formula & space group & case & theory & remark & result \\
\hline
rutile cell of 16 TiO$_2$ formula units in which 3 P and 1 Li occupy Ti sites & - & lowest-energy arrangement identified, zero stress, space group P1, ideal rutile cell setting with a ≤ b & LDA & not checked against measurements; the rutile cell can't hold a distortion that may lower it & unit cell parameter a 4.604 Å; b-axis length 4.642 Å; unit cell parameter c 2.908 Å; volume per formula unit 31.01 Å^3; maximum absolute deviation of the lattice angles α, β, γ from 90° 3.1 deg \\
gas-phase ligand exchange via proton transfer Ta(CH$_3$)$_3$Cl$_2$ + CH$_3$C(O)OH → Ta(CH$_3$C(O)O)(CH$_3$)$_2$Cl$_2$ + CH$_4$ & - & - & PW6B95-D3(BJ)//ωB97X-D3(BJ) & the same calculation in ωB97M-V missed its lab check on transition metals' reaction enthalpies & ΔH$_{rxn}$ at 298 K -156.2 kJ mol⁻¹ \\
reactant complex of the gas-phase ligand exchange Ta((CH3)3CN)(N(CH3)2)3 + SiH2Cl2 → TaH((CH3)3CN)(N(CH3)2)2 + SiHCl2N(CH3)2 & - & spin-zero state & ωB97X-D3(BJ) & - & Si-N internuclear distance for the bond formed in going from reactants to products 1.97 Å; Mayer bond order of the Si–N bond formed in the reaction 0.66 \\
N on Si's site near the interface of pseudomorphic Si0.75Ge0.25 on Si(001) & - & within Si$_{0.75}$Ge$_{0.25}$, 7.9 Å from interface no. 1 & HISS & one site in one model; shallow levels aren't counted & equilibrium charge state with E$_F$ = E$_{VBM}$ of Si$_{0.75}$Ge$_{0.25}$ 1 e; lowest-energy charge state with the Fermi level at the Si$_{0.75}$Ge$_{0.25}$ CBM -1 e \\
the first transition state in the aqueous cleavage of the Ga-N bond of Ga(OH)F(H2O)-NHGa(OH)2(H2O) (a cluster model of GaN) by HF2⁻ & - & 3 further explicit waters, etchant at 1 mol/L, a path on which the metal first binds the new group; at this point: Ga-F forms & ωB97M-V/SMD//B3LYP-D4 & - & Ga–N(leaving group) Wiberg bond index 0.51; central Ga atomic charge (IAO) 1.36 e; IAO atomic charge on the departing N atom -0.96 e; WBI of the forming Ga–F bond 0.10 \\
cyclo-CH$_2$CH$_2$CH$_2$CHCH adsorbed on the Hf/N-terminated HfN(100) surface & - & - & rev-vdW-DF2 & this method missed its lab check & energy of adsorption (negative = exothermic) -1.11 eV; E$_{form}$ using CH$_4$ gas and H$_2$ gas as references 3.70 eV \\
Ru2Al3 & I4/mmm & free-standing 0.87 nm thick (110) film, 4 atomic layers, 300 K, current along [1-10] & RPBE on rescaled r²SCAN geometries & not checked against measurements & width-normalised ballistic conductance for a chemical potential shift of -0.2 eV 7.55 G₀/nm; width-normalised ballistic conductance for a chemical potential shift of -0.1 eV 6.64 G₀/nm; width-normalised ballistic conductance for a chemical potential shift of +0.1 eV 5.24 G₀/nm; width-normalised ballistic conductance for a chemical potential shift of +0.2 eV 4.57 G₀/nm \\
(110) surface of germanium with every outermost atom terminated by a single fluorine atom & - & etch step (*Ge)(*GeF)2GeF + H2O(g) → (*Ge)(*GeF)2Ge(OH) + HF(g) (H2O replacing F), cell area 1.36 nm² & r²SCAN+rVV10 & - & dipole moment change Δμ$_z$ per cell (z pointing out of the surface, after minus before the step, any volatile product removed) 0.10 e Å \\
breaking of the Si-O bond in a cluster model of SiO$_2$, Si(OSiH$_3$)$_2$Cl-OSiH$_3$, on reaction with F⁻ in the aqueous phase & - & 3 additional explicit H₂O, etchant at 1 mol L⁻¹, associative reaction path & LC-ωPBE-D3(BJ)/SMD//B3LYP-D4 & this method missed its lab check & ΔG(INT) vs. separated reactants (adduct, 25 °C) 13.9 kJ mol⁻¹; Gibbs free energy change from the separated reactants to the product complex at 25 °C 22.5 kJ mol⁻¹ \\
GaN (gallium(III) nitride) & - & substitutional magnesium impurity at the gallium site paired with a substitutional calcium impurity at the gallium site, charge 0, spin 1, about C1 symmetry, nucleus: Ga with 4 N at 1.92 to 1.96 Å, 4.02 Å from the atom with the most spin & PBEsol on HSE06 geometries & the isotropic part lacks core polarization & isotropic hf interaction constant a of ⁶⁹Ga -26.4 MHz; Ga-69 dipolar hyperfine constant A$_{dip}$ (A∥ = A$_{iso}$ + 2A_dip) 1.08 MHz \\
CH$_3$* → CH$_2$* + H* on Al/Cu-terminated η2-CuAl(001) (axes b < c < a) & - & - & rev-vdW-DF2 & this method missed its lab check & activation barrier relative to the adsorbed reactant 1.75 eV \\
diffusion of the pair of substitutional S and a vacancy on Si sites along the coincidence interface of tetragonal WSi2(110) with Ta-terminated WC-type TaN(0001) & - & matched at 4:9 surface cells, rotated by 0.2°, TaN strained by 3.1% and 2.3% & r2SCAN & this method missed its lab check; an idealized interface & migration energy along [$\bar{1}$11] 2.73 eV; migration activation energy in-plane, at right angles to [$\bar{1}$11] 2.73 eV; excess migration barrier over bulk for the easiest direction 1.46 eV; migration barrier in the easiest direction minus the bulk's, plus the segregation energy -0.64 eV \\